DFT results

Task: estimate the PBEsol (partly with r2SCAN force constants) + T-matrix and Boltzmann transport result for Ga on Al's site in wurtzite AlN in P63mc (neutral, 1e20 defects/cm³) (remark: the same calculation in r2SCAN missed its lab check).
Answer: κ_lat perpendicular to c at 300 K 170 W m-1 K-1 and c-axis lattice thermal conductivity κL at 300 K 166 W m-1 K-1

Task: estimate the PBEsol (partly with r2SCAN force constants) + T-matrix and Boltzmann transport result for substitutional Mo on the Si site (MoSi) in 4H-SiC (4H polytype, quasi-cubic (k) Si site, charge +2, no free-carrier scattering, 1e20 defects/cm³, averaged over directions) (remark: the same calculation in r2SCAN missed its lab check on dopants that give free carriers; from a small supercell, whose images affect the defect strongly).
Answer: κL (300 K, defect mass perturbation only) 183 W m-1 K-1

Q: What does PBEsol (partly with r2SCAN force constants) + T-matrix and Boltzmann transport give for substitutional Pb (PbGe) in diamond-cubic Ge (neutral, 1e20 defects/cm³) (remark: the same calculation in r2SCAN missed its lab check; the host's gap nearly or wholly closes in this functional)?
A: The lattice contribution to thermal conductivity at 300 K including boundary scattering with Lb = 20 nm is 5.92 W m-1 K-1, the lattice contribution to thermal conductivity at 300 K including boundary scattering with Lb = 100 nm is 11.0 W m-1 K-1 and the lattice contribution to thermal conductivity at 300 K including boundary scattering with Lb = 1000 nm is 17.5 W m-1 K-1.

Q: What does r2SCAN + T-matrix and Boltzmann transport give for substitutional vanadium in C in No. 227 (charge +1, V relaxed off the site, no free-carrier scattering) (remark: this method missed its lab check on dopants that give free carriers; rough, as it's largely extrapolated to long waves)?
A: The lattice thermal conductivity κL (300 K, 1e21 defects/cm³) is 193 W m-1 K-1.

Q: What does PBEsol (partly with r2SCAN force constants) + T-matrix and Boltzmann transport give for substitutional As on the In site (AsIn) in Ga1 In1 O4 Zn1 in No. 160 (ordered model, charge +2, no free-carrier scattering, 1e20 defects/cm³, averaged over directions) (remark: the same calculation in r2SCAN missed its lab check on dopants that give free carriers; the defect's scattering is probably a little low; the real, disordered material conducts heat much less well)?
A: The lattice thermal conductivity at 300 K with defect scattering from force-constant changes only is 20.4 W m-1 K-1.

Task: estimate the r2SCAN + T-matrix and Boltzmann transport result for Zn on Si's site in β-Si3N4 in P63/m (charge -2, no free-carrier scattering, 1e20 defects/cm³) (remark: this method missed its lab check on dopants that give free carriers; the defect's scattering is probably a little low; may not be converged in the phonon mesh; this method makes the pure crystal's conductivity far too high).
Answer: κ_lat perpendicular to c at 300 K 62.5 W m-1 K-1 and c-axis lattice thermal conductivity κL at 300 K 109 W m-1 K-1

Q: What does r2SCAN + T-matrix and Boltzmann transport give for substitutional P on the O site (PO) in B1 MgO (charge -1, no free-carrier scattering, 1e20 defects/cm³) (remark: this method missed its lab check on dopants that give free carriers; the defect's scattering is probably a little low)?
A: The lattice thermal conductivity at 300 K with defect scattering from force-constant changes only is 38.1 W m-1 K-1.

Q: What does r2SCAN + T-matrix and Boltzmann transport give for substitutional N on the O site (NO) in rutile SnO2 (charge -1, no free-carrier scattering, 1e20 defects/cm³) (remark: this method missed its lab check on dopants that give free carriers; the defect's scattering is probably a little low)?
A: The κ_lat perpendicular to c at 300 K is 38.6 W m-1 K-1 and the c-axis lattice thermal conductivity κL at 300 K is 56.5 W m-1 K-1.

Task: estimate the HSE06 (partly with r2SCAN force constants) + T-matrix and Boltzmann transport result for substitutional K on the Al site (KAl) in corundum (Al2O3) (charge -2, K relaxed off the site, no free-carrier scattering, 1e20 defects/cm³, averaged over directions) (remark: the same calculation in r2SCAN missed its lab check on dopants that give free carriers).
Answer: κL (300 K, defect mass perturbation only) 36.7 W m-1 K-1

Task: estimate the r2SCAN + T-matrix and Boltzmann transport result for a vacant O lattice site in monoclinic Ga2O3 (fourfold O site, neutral, 1e20 defects/cm³, axes b < c < a) (remark: this method missed its lab check; a lower structure may have been missed; this charge state may not be the stable one).
Answer: κL along a at 300 K 11.7 W m-1 K-1, κL along b at 300 K 18.6 W m-1 K-1 and lattice thermal conductivity perpendicular to the ab plane at 300 K 15.4 W m-1 K-1

Task: estimate the PBEsol (partly with r2SCAN force constants) + T-matrix and Boltzmann transport result for Al at an interstitial site (Al_i) in Si-I (charge +1, no free-carrier scattering) (remark: the same calculation in r2SCAN missed its lab check on dopants that give free carriers; from a small supercell, whose images affect the defect strongly).
Answer: 300 K lattice thermal conductivity at a defect density of 1E17 cm-3 131 W m-1 K-1, kL (300 K, defect conc. 1e18 cm⁻³) 130 W m-1 K-1, lattice thermal conductivity κl (300 K, 1e19 defects/cm³) 122 W m-1 K-1, lattice thermal conductivity at 300 K for a defect concentration of 1 × 10²⁰ cm⁻³ 88.4 W m-1 K-1 and lattice thermal conductivity κL (300 K, 1e21 defects/cm³) 43.8 W m-1 K-1

Task: estimate the r2SCAN + T-matrix and Boltzmann transport result for substitutional Sb on the Ga site (SbGa) in cubic GaAs (charge +1, 1 unpaired electron, no free-carrier scattering, 1e20 defects/cm³) (remark: this method missed its lab check on dopants that give free carriers; the defect's scattering is probably a little low; leaves out scattering by the defect's spin or reorientation).
Answer: lattice thermal conductivity at 300 K with defect scattering from force-constant changes only 20.7 W m-1 K-1